Simulation summary

SnCdSSe (R3m, #160) by DFT (r2SCAN) -> lowest optical phonon at the zone centre (negative if imaginary) 51.07 cm⁻¹